First-principles data

Task: estimate the PBE0-D3(BJ) result for gaseous AsMe2I.
Answer: As-C bond distance, center to ligand 1.960 Å, As-I bond distance, center to ligand 2.568 Å, q(As) of the central atom, IAO 0.51 e and QTAIM charge on the central As 0.83 e

Task: estimate the r2SCAN-D4/SMD//B3LYP-D4 with no outer waters and a literature proton hydration energy result for the aqueous equilibrium [SnCl(OH)5]²⁻ + Cl⁻ + H⁺ ⇌ [SnCl2(OH)4]²⁻ + H2O (remark: not checked against measurements, and ωB97M-V/SMD's mean absolute error on binding constants is 8.1 log units).
Answer: decimal logarithm of the equilibrium constant K at 25 °C 14.1

Q: What does rev-vdW-DF2 give for HCN* → CH* + N* on the Si-terminated CoSi2(111) surface (remark: not checked against measurements; the surface itself rearranges)?
A: The reaction energy E_rxn, non-interacting separate adsorbates is 1.28 eV.

Task: estimate the PBEsol on HSE06 geometries result for P on Si's site next to a vacancy of Si in 4H-SiC (space group P63mc) (4H polytype, charge -1, spin 1, on the hexagonal site of Si and the quasi-cubic site of Si, about Cs symmetry) (remark: such values missed their lab check; not corrected for spin contamination).
Answer: spin-spin contribution to the zero-field splitting D 1682 MHz and magnitude of the transverse zero-field splitting from dipolar spin-spin coupling alone 267 MHz

Task: estimate the RPBE//rev-vdW-DF2 result for the surface reaction CN* → C* + N* over the Al-terminated (110) plane of Al3Ti.
Answer: activation energy from the adsorbed reactant 1.07 eV

Q: What does DFT (r2SCAN) give for an O atom (bonded to 2 In and 1 Zn; 3.12 Å from the defect) at interstitial H (charge -1; as a hydroxyl; nearest metals In at 2.5 Å, In at 2.7 Å, Ga at 2.8 Å, In at 2.8 Å and In at 2.9 Å) in amorphous mixed oxide of indium, gallium and zinc in the atomic proportions 2:2:1 (remark: not checked against measurements; a learned potential made the glass; metals trap two of the electrons, and in HSE06 such forms are almost never as stable as charge +1; without the cell's charged background, about 0.2 eV higher per unit of positive charge; with the core hole its sign may differ)?
A: The initial-state O 1s core-level shift (CLS) from the mean O binding energy in the defect-free film is 0.01 eV and the initial-state oxygen 1s core-electron binding energy minus that of the same atom without the defect is -0.06 eV.

Q: What does transition-state theory on RPBE with PBEsol's prefactor give for a single Mo atom adsorbed on Ir(110) (remark: the same calculation in r2SCAN+rVV10 missed its lab check on barriers)?
A: The site-to-site jump frequency per path along the second-easiest direction at 25 °C is 9.3e-15 s⁻¹, the site-to-site jump frequency per path along the second-easiest direction at 100 °C is 1.8e-09 s⁻¹, the site-to-site jump frequency per path along the second-easiest direction at 250 °C is 0.0018 s⁻¹ and the site-to-site jump frequency per path along the second-easiest direction at 400 °C is 3.9 s⁻¹.

Q: What does DFT (r2SCAN) give for 1/2[1-10](111) slip in gallium phosphide (GaP) (space group No. 216) (in the shuffle set, under 2% compressive biaxial strain in the plane) (remark: not checked against measurements)?
A: The unstable stacking energy, atoms relaxed laterally as well as along the fault normal is 1424 mJ/m² and the fractional slip displacement at the energy maximum, with lateral as well as normal relaxation is 0.5.

Q: What does r2SCAN molecular dynamics give for a PKA on the Si sublattice of silica (SiO2) (α-quartz structure, bonded to 4 O, 180-atom cell at 0 K, kicked about 3° off the line of one of its bonds, away from that neighbour, 66° from pointing at a bonded neighbour, 68° from the c axis, on a line that passes 1.4 Å from the Si atom 4.7 Å ahead, one trajectory after a recoil of 39.1 eV)?
A: The potential energy increase ΔU with respect to the ideal lattice after 37.21 fs is 27.30 eV, the potential energy increase ΔU with respect to the ideal lattice after 55.77 fs is 30.00 eV, the potential energy increase ΔU with respect to the ideal lattice after 81.69 fs is 30.90 eV, the potential energy increase ΔU with respect to the ideal lattice after 123.84 fs is 31.18 eV, the potential energy increase ΔU with respect to the ideal lattice after 186.12 fs is 28.46 eV and the potential energy increase ΔU with respect to the ideal lattice after 276.51 fs is 24.45 eV.

Q: What does r2SCAN-D4//ωB97X-D3(BJ) give for the product complex of the vapor-phase ligand redistribution InF3 + AlH3 → InHF2 + AlH2F (singlet) (remark: not checked against measurements)?
A: The enthalpy change from the free reactants at 298 K is -385.5 kJ/mol.

Q: What does rev-vdW-DF2 give for the reaction H2* + Cl* → HCl* + H* on Mo/N-terminated β-Mo2N(001) (remark: this method missed its lab check)?
A: The activation energy Ea (reference: reactants adsorbed separately) is 1.65 eV.

Q: What does transition-state theory on r2SCAN+rVV10 give for RuO4 adsorbed on a full inhibitor layer of 1,2,4-triazole (bound by triazole + NH2* → C2H2N3* + NH3; 3.4 per nm²), less one molecule per cell, on amorphous Si3N4 with 4.3 NH2 and 4.3 NH per nm² (1.16 nm² cell) (remark: not checked against measurements; one patch of a glass that a learned potential made; the slab has a lower form; with estimated vibrations)?
A: The Ea(molecular desorption, 250 °C) in the Arrhenius rate law is 0.52 eV, the log10 of the attempt frequency for molecular desorption in s⁻¹ at 250 °C is 15.4, the log10(k_des/s⁻¹) for molecular desorption at 150 °C is 9.2, the log10(k_des/s⁻¹) for molecular desorption at 250 °C is 10.4 and the log10(k_des/s⁻¹) for molecular desorption at 350 °C is 11.2.

Q: What does HSE06 on r2SCAN geometries give for an In atom (bonded to 5 O; 3.52 Å from the defect) at an O vacancy holding two H (charge 0; as two H on metals; the missing O was bonded to 4 In; nearest metals In at 1.9 Å, In at 2.4 Å, In at 2.6 Å, In at 3.5 Å and In at 3.6 Å) in amorphous mixed oxide of indium, gallium and zinc in the atomic proportions 2:1:1 (remark: such values missed their lab check, which had only other elements; a learned potential made the glass; includes a lasting rearrangement of the glass)?
A: The ¹¹⁵In quadrupolar coupling constant C_Q is 195 MHz.

Task: estimate the r2SCAN+rVV10 result for a self-supporting (011)-cut sheet of orthorhombic HfO2 (polar space group Pmn2_1, No. 31) made up of 8 layers of cations (indexed on a 3.4 × 5.1 × 3.8 Å cell, bare, faces named by its polarization as cut) (remark: not checked against measurements; the film left that phase as it relaxed, and what it became depends on the search; the phase may yet survive in DFT; a lower form may have been missed).
Answer: average bond length in cation layer 7 from the positive polar surface 2.122 Å and average bond length in cation layer 8 from the positive polar surface 2.104 Å

Task: estimate the r2SCAN + transition-state theory with r2SCAN vibrations result for Cu3Al (space group Pmmn) (0.2 at.% excess Cu, with the a axis shorter than b) (remark: this method missed its lab check on diffusion in compounds; leaves out a mechanism that could be faster; a lower path may exist).
Answer: Arrhenius activation energy of the c-axis mass-transport diffusion coefficient of Cu (not the tracer coefficient) at 300 °C 2.03 eV, log10 D_Cu (cm²/s) at 100 °C, ∥ c, net transport, not tracer -28.3, log10 D_Cu (cm²/s) at 300 °C, ∥ c, net transport, not tracer -18.6, log10 D_Cu (cm²/s) at 400 °C, ∥ c, net transport, not tracer -16.0, D0 of Cu for net transport (not tracer), ∥ c 0.2 cm²/s and activation volume of the non-tracer, net-transport diffusivity of Cu in the [001] direction 0.88 atomic volumes

Task: estimate the harmonic transition-state theory on optB88-vdW//rev-vdW-DF2 result for Ta(CH3O)2(NH)* decomposition to Ta(CH3O)2* and NH* over the N-terminated (10-11) facet of epsilon-TaN (remark: the same calculation in rev-vdW-DF2 missed its lab check on barriers).
Answer: lg(k_fwd/s⁻¹) at 200 °C 2.7, lg(k_fwd/s⁻¹) at 300 °C 4.5, lg(k_fwd/s⁻¹) at 400 °C 5.9 and log10 of the backward rate constant in site⁻¹ s⁻¹ at 300 °C and unit coverages 7.8

Task: estimate the r2SCAN+rVV10 result for the reaction Si-H + HBr → Si-Br + H2 of one molecule with one Si-H bond in hydrogenated amorphous silicon carbonitride (SiCN:H) with 39% H (modelled as Si36N22C28H54) (at one 1.49 Å bond picked as typical, with the attacked Si bonded to 2 H and 2 C, and the leaving H to 1 Si, with the molecule beside it, before it reacts) (remark: the glass is a bond-switching model).
Answer: partial charge of the attacked silicon from Bader analysis 2.70 e, partial charge (Bader) on the leaving H -0.66 e, QTAIM charge of the molecule's Br atom -0.18 e and Bader charge on the transferred H atom 0.16 e

Task: estimate the DFT (r2SCAN) result for the Σ5 (310)[001] symmetric tilt grain boundary in bcc Fe (remark: r2SCAN probably overstates its magnetism).
Answer: largest interstitial void radius, measured to the nearest nucleus 2.01 Å

Q: What does ωB97X-D3(BJ) give for the TS of the ligand exchange SiHCl3(g) + AlH3(g) → SiH2Cl2(g) + AlH2Cl(g) (singlet path)?
A: The forming Al–Cl bond length is 2.42 Å and the Al–Cl Mayer bond order (forming bond) is 0.42.

Task: estimate the DFT (r2SCAN) result for the intrinsic stacking fault on (111) in GaAs (space group F-43m) (under 3% tensile strain along the plane's normal, counting the work against that constant stress).
Answer: expansion normal to the fault plane 0.024 Å and change in electron potential energy across the fault in the direction of the cation face -0.001 eV

Q: What does DD-PBE0 on HSE06 geometries give for F on C's site in C (space group Fd-3m) (charge 0, spin 3/2, about C3v symmetry, nucleus: C with 3 C at 1.47 to 1.48 Å, with the most spin, mean of 3 alike) (remark: a state with opposed spins is lower; not HSE06's ground state)?
A: The A_iso(¹³C) is 50.3 MHz, the b(¹³C) (where A∥ = a + 2b) is 27.6 MHz and the spin density integrated over the atom's Voronoi cell is 0.692 electrons.

Task: estimate the LAK on r2SCAN geometries result for a Zn atom (bonded to 4 O; 3.84 Å from the defect) at an O vacancy holding one H (charge +1; as H on metal; the missing O was bonded to 1 In, 1 Ga and 1 Zn; nearest metals In at 1.8 Å, Zn at 2.5 Å, Ga at 2.6 Å, In at 3.2 Å and Zn at 3.4 Å) in amorphous In-Ga-Zn oxide (In:Ga:Zn = 1:1:4) (remark: such values missed their lab check; a learned potential made the glass).
Answer: ⁶⁷Zn NQCC (C_Q) 12.2 MHz

Q: What does scalar-relativistic r2SCAN give for the isolated neutral Ne–Mn diatomic system (lowest electronic state found, positive if the Mn end is positive)?
A: The electric dipole moment μ(r = 0.125 Å) is -1.01 D, the electric dipole moment μ(r = 0.15 Å) is -0.87 D, the electric dipole moment μ(r = 0.2 Å) is -0.46 D, the electric dipole moment μ(r = 0.25 Å) is -0.20 D, the electric dipole moment μ(r = 0.3 Å) is -0.12 D and the electric dipole moment μ(r = 0.35 Å) is 0.27 D.

Q: What does optB88-vdW//rev-vdW-DF2 give for MoO2F* → MoO2* + F* on Mo(110) precovered with 7.1 C/nm² (1.12 nm² cell) (remark: the same calculation in rev-vdW-DF2 missed its lab check on clean surfaces' barriers; the layer has a lower arrangement that the search missed; the barrier may be too high, as the path starts above the reactants' lowest state; the surface itself rearranges; the search may have missed a lower arrangement of the layer; may include a further rebuilding of the surface; DFT didn't follow the whole path)?
A: The transition-state energy relative to that on the clean surface, both referenced to the gas phase is -0.53 eV.

Q: What does scalar-relativistic r2SCAN give for the isolated neutral F–Tl diatomic system (lowest electronic state found, relative to the separate atoms) (remark: not checked against measurements; lacks spin-orbit coupling, which matters here)?
A: The interatomic potential at 1.5 Å is 2.712 eV, the interatomic potential at 1.6 Å is -0.814 eV and the interatomic potential at 1.8 Å is -4.190 eV.

Q: What does ωB97M-V/SMD//B3LYP-D4 give for F⁻-induced Si–Ge bond scission in the SiGe model cluster SiH2(OH)-Ge(SiH3)3 in water (3 further explicit waters, etchant at 1 mol/L, associative path) (remark: this method missed its lab check)?
A: The electronic energy of the reactant complex relative to the isolated reactants is -52.0 kJ/mol, the electronic energy of the Si–F bond-forming first transition state with respect to the separated reactants is -37.9 kJ/mol, the first-intermediate (adduct) electronic energy relative to the free reactants is -53.6 kJ/mol, the electronic energy ΔE of the second TS (rupture of the Si–Ge bond) measured from the separated reactants is -27.9 kJ/mol, the relative electronic energy of the second intermediate (bond cleaved, new group at the center, separated reactants set to zero) is -81.2 kJ/mol and the electronic energy of TS3 (H transfer) relative to the separated reactants is -40.2 kJ/mol.

Q: What does r2SCAN+rVV10 give for the etch step *NbBr + *Br → NbBr2(g) (the Nb is an adatom, and takes Br from the terrace) on Nb(110) with a terrace Br coverage of 3.3 nm⁻² (1.23 nm² cell) (remark: not checked against measurements)?
A: The activation barrier is 0.01 eV and the reverse activation energy from the adsorbed products is 0.15 eV.

Q: What does r2SCAN-D4/SMD//B3LYP-D4 give for hydrolytic Si–N scission by the acid H3O⁺(aq) in a Si(NH2)3-NHSiF3 cluster representing silicon nitride (3 further explicit waters, etchant at 1 mol/L, associative path) (remark: this method missed its lab check; the change with temperature is unreliable; probably overstates the barrier, as another protonated group would leave first; ωB97M-V's Si-N barriers are far below those from measured etch rates)?
A: The decadic logarithm of the Eyring–Polanyi rate per bond in s⁻¹ at 80 °C with etchant at 1 mol dm⁻³ is -2.0 and the decadic logarithm of the Eyring–Polanyi rate per bond in s⁻¹ at 160 °C with etchant at 1 mol dm⁻³ is 0.6.

Q: What does DFT (r2SCAN) give for the Li_Cu defect in copper dialuminide (CuAl2) (space group No. 140) (remark: not checked against measurements)?
A: The solution energy of Li relative to bulk Li and bulk Cu is 0.70 eV.

Task: estimate the r2SCAN+rVV10//PBE0-D3(BJ) result for the gas-phase reaction SiCl3N(C(CH3)(NCH3))(CH3) → SiCl3NC(CH3)(NCH3) + CH3 (remark: not checked against measurements).
Answer: enthalpy change for the reaction at 298 K 322.8 kJ/mol

Q: What does PBE0-D3(BJ)//ωB97X-D3(BJ) give for the gas-phase dissociative ionization e⁻ + AlH3(NHMe2) → AlH2(NHMe2)⁺ + H + 2 e⁻ (remark: not checked against measurements)?
A: The thermochemical onset at 0 K is 8.93 eV.

Q: What does transition-state theory with Eckart tunneling on ωB97M-V//ωB97X-D3(BJ) give for the gas-phase abstraction Hf(N(CH3)2)4 + H → Hf(CH3NCH2)(N(CH3)2)3 + H2 (remark: not checked against measurements)?
A: The log₁₀ of the second-order rate constant (cm³ molecule⁻¹ s⁻¹) in the infinite-pressure limit at 100 °C is -12.0, the log₁₀ of the second-order rate constant (cm³ molecule⁻¹ s⁻¹) in the infinite-pressure limit at 200 °C is -11.7, the log₁₀ of the second-order rate constant (cm³ molecule⁻¹ s⁻¹) in the infinite-pressure limit at 300 °C is -11.4 and the log₁₀ of the second-order rate constant (cm³ molecule⁻¹ s⁻¹) in the infinite-pressure limit at 400 °C is -11.1.